Computed values

When Pb3 S2 Te1 [#164] (P-3m1 order with 17% unlike pairs) is calculated with r²SCAN, the E_rel (reference: P-3m1 ordering, 33% unlike pairs) is 0.848 meV atom⁻¹.